DFT results

Bi3Te2Se in P3m1, neutral Se vacancy (site 2 of 2), 36-atom cell; optB88-vdW; computed gap between filled and empty levels 0.149 eV
MoCrS2Se2 in P3m1, neutral Cr vacancy, 24-atom cell; HSE (remark: doubtful: the moment doesn't fit the electron count, so bands are partly filled on this k-mesh); computed gap between filled and empty levels 0.000 eV; net spin moment of the cell 4.5 μB; largest spin moment on one atom 2.531 μB
Pb3Sn2SSe4 in R3m, P substituting for Se (site 1 of 4), 8.33% P; GGA-PBEsol; computed gap between filled and empty levels 0.000 eV
In2AlN3 in P3m1, Ga substituting for Al (site 2 of 2), 1 in 6; GGA-PBEsol; computed gap between filled and empty levels 0.171 eV
ordered Mo0.5W0.5STe in P-6m2, No. 187, -0.75% biaxial strain in the (0001) plane, indexed on the ordered cell; HSE; computed gap between filled and empty levels 0.142 eV
ordered WS0.5Se1.5 in P3m1, No. 156, neutral W vacancy (next to 6 Se), 24-atom simulation cell; r²SCAN+D3(BJ) (remark: doubtful: the moment doesn't fit the electron count, so bands are partly filled on this k-mesh); computed gap between filled and empty levels 0.000 eV
InSbSeTe2 in R3m, Bi substituting for Se, 25% Bi; r²SCAN+D3(BJ); computed gap between filled and empty levels 0.000 eV
ordered Sn0.25Ge0.375Si0.375 in P3m1, No. 156, Mn on the Si site (site 3 of 3), 1 out of 12; HSE (remark: doubtful: the moment doesn't fit the electron count, so bands are partly filled on this k-mesh); computed gap between filled and empty levels 0.000 eV; net spin moment of the cell 4 μB; largest spin moment on one atom 3.965 μB
TiNI, two-dimensional crystal; GGA-PBEsol; computed gap between filled and empty levels 0.059 eV
ordered AlP0.5Sb0.5 in R3m, No. 160, neutral Al vacancy (next to 1 P and 3 Sb), 28-atom simulation cell; HSE (remark: doubtful: the step to a band edge, which was taken from another method's bands, may not hold here); computed gap between filled and empty levels 0.000 eV
InGaAs2 in P1, neutral In-on-Ga antisite (site 1 of 3), 24-atom cell; SCAN; computed gap between filled and empty levels 0.137 eV
KMo3Se3 in P63/m, No. 176, Cl on the Se site, 1 out of 12; optB88-vdW; computed gap between filled and empty levels 0.000 eV
ordered Mo0.5W0.5TeSe in P3m1, No. 156, As on the Se site (next to 3 W), with 25% arsenic; r²SCAN; computed gap between filled and empty levels 0.000 eV
ordered Hf0.5Ti0.5SnS4 in P3m1, No. 156, In on the Sn site (site 1 of 2), 1 out of 6; PBE+D3(BJ); computed gap between filled and empty levels 0.000 eV; computed widest gap near the Fermi level 0.223 eV
zinc-blende GaSb in F-43m, Cd substituting for Ga, 6.25% Cd; GGA-PBEsol; computed gap between filled and empty levels 0.000 eV
Ca2AuN in Cmcm; LDA; computed gap between filled and empty levels 0.000 eV
SrSi2 in P4132; rVV10; computed gap between filled and empty levels 0.000 eV
ordered In0.5Ga0.5Sb0.25As0.75 in R3m, No. 160; GGA-PBE; computed gap between filled and empty levels 0.000 eV
cubic Li3Bi in Fm-3m, No. 225, In on the Li site (next to 4 Bi and 4 Li), with 8.33% indium; revPBE; computed gap between filled and empty levels 0.000 eV
HfSiSe in P4/nmm, No. 129, Br on the Se site, (001)-oriented, in-plane biaxial strain of -1%, 1 of 16 sites doped; GGA-PBEsol; computed gap between filled and empty levels 0.000 eV
W2Se3Te in P3m1, As substituting for Se (site 3 of 3), 16.7% As; HSEsol; computed gap between filled and empty levels 0.000 eV
hexagonal ZnIn2S4 in P63mc, No. 186, Cu on the Zn site, 1 out of 6; r²SCAN+D3(BJ); computed gap between filled and empty levels 0.000 eV
α-Na2MgPb, neutral interstitial Pb, 32-atom simulation cell; LAK; computed gap between filled and empty levels 0.000 eV
SnSi2Ge3 in I-4m2, No. 119, neutral Sn-on-Ge antisite defect (next to 2 Si and 2 Sn), 30-atom simulation cell; GGA-PBEsol; computed gap between filled and empty levels 0.116 eV
VS2O8 in R3, No. 146; HSE; computed gap between filled and empty levels 1.534 eV; largest spin moment on one atom 0.873 μB
Ge2Si5C in I-4, No. 82, Mg on the Si site (next to 4 Si), 1 out of 20; WC (remark: doubtful: the moment doesn't fit the electron count, so bands are partly filled on this k-mesh); computed gap between filled and empty levels 0.000 eV
BiSi15 in P-1, No. 2, two dopants in close proximity; WC; computed gap between filled and empty levels 0.000 eV
ordered Mg0.5Cd0.25Zn0.25O in Cmmm, No. 65, F on the O site (next to 2 Cd, 2 Mg and 2 Zn), 25% F doping, -2% biaxial strain in the (110) plane; GGA-PBEsol; computed gap between filled and empty levels 0.000 eV
Ga6NP2As3 in Cm, No. 8, neutral P-on-As antisite defect (site 1 of 3), 36-atom simulation cell; r²SCAN+D3(BJ); computed gap between filled and empty levels 0.000 eV
Cu2HgSnS4 in I-42m, No. 121; GGA-PBEsol; computed gap between filled and empty levels 0.020 eV
FePI in Pmn21, No. 31, Ge on the P site, 1 out of 8; LDA (remark: doubtful: the moment doesn't fit the electron count, so bands are partly filled on this k-mesh); computed gap between filled and empty levels 0.000 eV
SnTiS4 in P-3m1, As substituting for S (next to 3 Ti), 6.25% As; PBE+D3(BJ); computed gap between filled and empty levels 0.000 eV